DFT results

| compound | space group | method | formation energy [eV/atom] |
|---|---|---|---|
| hexagonal CsHg3Pd2 | #191 | DFT (PBEsol) | -0.22 |